InScB2N4 (I-42m), on the lattice of InGaB2N4 by DFT-PBEsol -> lowest zone-centre optic mode frequency (negative when imaginary) 225.9 cm^-1, one-third of the trace of the high-frequency dielectric tensor 7.407, direction-averaged n(0) 2.722, signed birefringence (nε − nω) 0.284
Na3Li5S4 (Pm) by DFT-r2SCAN (remark: doubtful: the cell and its end members may not have kept one structure) -> mixing energy relative to Li₂S and Na₂S in the Pnma structure 28.32 meV atom⁻¹
PdKCsI₃Cl (Pm) by DFT-HSE06 -> calculated energy gap 2.01 eV
NiBa₂SbO₆ (Fm3̄m) by TPSS -> average volume per atom 13.0 Å^3/atom
CaBiSbTiO₆ (R3) by DFT-r2SCAN -> formation energy -2.27 eV per atom
Zr₂Hf₂CN₃ (Pmmm) by DFT-HSE06 -> DOS within ~0.2 eV of EF 0.243 states/eV per atom
Ti₂BaN₃ (Immm), on the lattice of CaTi2N3 by DFT-PBEsol -> electron-phonon coupling constant λ 0.270, electronic MFP λe (T = 300 K) 9.640 nm
ZnCa₃O₄ (Pm) by DFT-r2SCAN -> average volume per atom 15.3 Å^3/atom
GaNaSe₂ (I4/mcm) by DFT-HSE06 -> calculated energy gap 2.67 eV
OsNaF₆ (R3̄) by MS0 -> formation energy -1.95 eV per atom
Ga2BiSbO8 (Cmmm) by DFT-PBEsol -> bulk modulus 180 GPa
GaInSe₂Te (Cm), -2.25% biaxial strain in the (001) plane by optPBE-vdW (remark: without LO-TO splitting) -> maximum zone-center phonon frequency (no LO-TO splitting) 279 cm^-1